We ran PBE on NbGe2 (niobium digermanide) (space group #70) (constrained to the NbSi2 lattice) and found that its electronic density of states at the Fermi level N(EF) is 0.396 states/eV per atom.

When CoPd2Fe (space group P4/mmm) is calculated with LDA, the electronic density of states at the Fermi level N(EF) is 1.005 states/eV per atom, the mean carrier speed at the Fermi energy is 2.947 10⁵ m/s, the DOS spin polarization near EF is -68.73 % and the largest single-site spin moment (m_max) is 2.954 μ_B.

When FeNi3B4 (space group #6) (+5.4% [010]/[001] shear strain) is calculated with r2SCAN, the electronic density of states at the Fermi level N(EF) is 0.351 states/eV per atom, the DOS spin polarization near EF is -20.40 % and the largest single-site spin moment (m_max) is 1.639 μ_B.

We ran PBE on CoPtGeSi (space group #6) and found that its electronic density of states at the Fermi level N(EF) is 0.203 states/eV per atom.

When Mn2FeCo (space group #123) is calculated with PBEsol (remark: doubtful), the electronic density of states at the Fermi level N(EF) is 0.887 states/eV per atom.

We ran PBEsol on TaNbSe8 (space group P422) and found that its electronic density of states at the Fermi level N(EF) is 0.253 states/eV per atom, its G_Hill is 37.46 GPa, its Young's modulus E in the Hill approximation is 91.72 GPa, its second-order elastic constant C11 is 123.8 GPa, its second-order elastic constant C12 is 28.14 GPa and its second-order elastic constant C13 is 14.64 GPa.

We ran LDA on Mn4Co4CN (space group P4/mmm) (at 1.5 GPa) and found that its electronic density of states at the Fermi level N(EF) is 1.234 states/eV per atom, its DOS spin polarization near EF is -20.39 % and its largest single-site spin moment (m_max) is 1.291 μ_B.

We ran RPBE on VCr2 (space group #164) and found that its electronic density of states at the Fermi level N(EF) is 1.045 states/eV per atom and its mean carrier speed at the Fermi energy is 3.652 10⁵ m/s.

We ran LDA on MoReTe4 (space group #187) (external pressure of 3 GPa) and found that its electronic density of states at the Fermi level N(EF) is 0.651 states/eV per atom, its DOS spin polarization near EF is 12.82 % and its largest single-site spin moment (m_max) is 0.354 μ_B.

When VRe2Sn (space group #40) (constrained to the VMn2Sn lattice) is calculated with PBE, the electronic density of states at the Fermi level N(EF) is 0.796 states/eV per atom.

When MnCoNi6 (space group #123) (-0.8% (001) biaxial strain) is calculated with PBEsol, the electronic density of states at the Fermi level N(EF) is 1.110 states/eV per atom, the DOS spin polarization near EF is -64.43 %, the largest single-site spin moment (m_max) is 3.134 μ_B, the strain energy Es is 1.520 meV atom⁻¹ and the mean in-plane stress σ∥ (positive = tensile) is -2.467 GPa.

We ran r2SCAN on TiSiTe2 (space group Pmm2) (at 1.5 GPa) and found that its electronic density of states at the Fermi level N(EF) is 0.455 states/eV per atom.

When Mn3InN (space group #221) is calculated with AM05 (remark: doubtful), the electronic density of states at the Fermi level N(EF) is 0.907 states/eV per atom.

We ran LAK on NbCo2 (space group P-3m1) (on the lattice of VCo2) and found that its electronic density of states at the Fermi level N(EF) is 0.714 states/eV per atom, its mean carrier speed at the Fermi energy is 4.463 10⁵ m/s, its DOS spin polarization near EF is -39.77 % and its largest single-site spin moment (m_max) is 1.644 μ_B.

We ran r²SCAN+rVV10 on NbSn2S3Se3 (space group #156) (-3% (0001) biaxial strain) and found that its electronic density of states at the Fermi level N(EF) is 0.250 states/eV per atom.

When BaAg2As2 (space group I4/mmm) is calculated with r2SCAN, the electronic density of states at the Fermi level N(EF) is 0.318 states/eV per atom.

When MoGeC2 (space group #186) (external pressure of 6 GPa) is calculated with r2SCAN, the electronic density of states at the Fermi level N(EF) is 0.203 states/eV per atom.

We ran PBE on ZrCo2 (space group #227) (constrained to the TiCo2 lattice) and found that its electronic density of states at the Fermi level N(EF) is 1.071 states/eV per atom.

We ran PBEsol on FePt3B4 (space group #6) (constrained to the FeNi3B4 lattice) and found that its electronic density of states at the Fermi level N(EF) is 0.292 states/eV per atom.

When Tl2SbBi (space group #123) (external pressure of 6 GPa) is calculated with PBE+D3(BJ) (remark: doubtful), the electronic density of states at the Fermi level N(EF) is 0.445 states/eV per atom and the mean carrier speed at the Fermi energy is 7.182 10⁵ m/s.

When Ru5Co3Ni2 (space group #65) is calculated with revPBE, the electronic density of states at the Fermi level N(EF) is 1.224 states/eV per atom, the DOS spin polarization near EF is -5.80 % and the largest single-site spin moment (m_max) is 1.108 μ_B.

When Hf3Zr2N5 (space group #12) ([001] axis strained by -2.4%, remaining dimensions unchanged) is calculated with optB88-vdW, the electronic density of states at the Fermi level N(EF) is 0.290 states/eV per atom.

We ran LDA on NiZnSn2 (space group P-3m1) (-3% biaxial strain in the (0001) plane, other dimensions held) and found that its electronic density of states at the Fermi level N(EF) is 0.347 states/eV per atom, its mean carrier speed at the Fermi energy is 9.568 10⁵ m/s and its mean in-plane stress σ∥ (positive = tensile) is -8.920 GPa.

When HgGeN2 (space group P-6m2) (on the lattice of HgSiN2) is calculated with LDA (remark: doubtful), the electronic density of states at the Fermi level N(EF) is 0.430 states/eV per atom.